Calculated properties

At the r²SCAN level, rhombohedral Nb3Mo3AgAl in #146 shows a density of 8.819 g/cm³, a mean distance to the nearest neighbour of 2.566 Å, a lattice constant a of 7.216 Å, a lattice constant c of 8.786 Å and a mean distance from the Ag site to its 12 nearest neighbours of 2.862 Å.